formula; symmetry; case; theory; remark; result
beta′-As2Te3; P21/m; free holes; r2SCAN with spin–orbit coupling; The undoped crystal's own electrons and holes change the coefficient by 10 μV/K or more up to 10¹⁹ per cm³ at 600 K and up to 10²⁰ at 900 K, and the second set's often at heavier doping and lower temperature too. Those values, of which some even have their sign reversed, hang on the gap, and on giving electrons and holes the same relaxation time. r2SCAN usually makes a gap too narrow. In the DFT code and without spin-orbit coupling, HSE06 gives these bands a gap of 0.62 eV; "thermoelectric power at 600 K and a carrier density of 1e+18 cm⁻³ 28 uV/K; thermoelectric power at 600 K and a carrier density of 1e+19 cm⁻³ 299 uV/K; thermoelectric power at 600 K and a carrier density of 1e+20 cm⁻³ 202 uV/K; thermoelectric power at 600 K and a carrier density of 1e+21 cm⁻³ 80 uV/K"
monoclinic Li2Cu3Se4O14; C2/c; -; r2SCAN; -; "maximum phonon wavenumber 907 cm-1; frequency of the highest longitudinal optical (LO) mode at the Γ point 907 cm-1; arithmetic mean of the phonon frequencies 379 cm-1; Debye temperature from the mean lattice vibrational frequency 727 K; widest phononic band gap 61 cm-1; energy of zero-point lattice vibrations 70.5 meV per atom"
orthorhombic MgSrO2; Pnma; -; r2SCAN; -; "mean phonon frequency ⟨ω⟩ for Sr atoms 148 cm-1; mean phonon frequency ⟨ω⟩ for Mg atoms 362 cm-1; mean phonon frequency ⟨ω⟩ for O atoms 375 cm-1"
cubic NbAlBa2O6; Fm-3m; -; r2SCAN; without LO-TO splitting; highest Γ-point phonon frequency 761 cm-1
monoclinic AlGaS3; Cc; n-type carriers; r2SCAN with spin–orbit coupling; -; "largest ratio of power factor to scattering time at 300 K 21 ×10¹⁰ W/(m K² s); largest ratio of power factor to scattering time at 600 K 44 ×10¹⁰ W/(m K² s); largest ratio of power factor to scattering time at 900 K 58 ×10¹⁰ W/(m K² s)"
orthorhombic NiCaGe2; Cmcm; -; r2SCAN; -; "rms electron speed at EF 0.63 ×10⁶ m/s; Allen–Dynes logarithmically averaged phonon energy 14 meV; λ-weighted rms phonon frequency √⟨ω²⟩ 17 meV; electron-phonon coupling constant λ times mean square phonon energy 130 meV²; phonon energy at which the cumulative electron-phonon coupling λ(ω) reaches half its total 13 meV; high-energy cut-off of the phonon spectrum 34 meV"
trigonal ThNa2F6; P321; -; r2SCAN; signs depend on the cell's orientation; d11 (SHG) -0.37 pm/V
trigonal TiCaTeO6; P-31c; n-type carriers; r2SCAN with spin–orbit coupling; -; "thermoelectric power at 600 K and a carrier density of 1e+18 cm⁻³ -660 uV/K; thermoelectric power at 600 K and a carrier density of 1e+19 cm⁻³ -462 uV/K; thermoelectric power at 600 K and a carrier density of 1e+20 cm⁻³ -266 uV/K; thermoelectric power at 600 K and a carrier density of 1e+21 cm⁻³ -85 uV/K"
CuIn5Se4S4; P-42m; at 600 K; r2SCAN+rVV10; -; "third-order force as a percentage of the second-order force for classical thermal displacements 29; four-phonon percentage of the total scattering rate of heat-carrying phonons 29; percentage of lattice thermal conductivity from wave-like tunnelling 10"
NdBr3; Cmcm; at 300 K; r2SCAN+rVV10; -; "median group velocity of heat-carrying phonons along the direction of lowest thermal conductivity 1.1 km/s; median τph (heat carriers, lowest-κ direction) 27 ps"
wurtzite-derived Mg2PN3; -; -; r2SCAN; -; "index of refraction for a-polarized light 1.986; refractive index for light polarized along the b axis 1.982; refractive index for light polarized along the c axis 2.010"
rhombohedral InGeSe; R-3m; -; HSE06 with spin–orbit coupling; -; "thermoelectric power of the undoped crystal at 600 K -287 uV/K; thermoelectric power of the undoped crystal at 900 K -201 uV/K"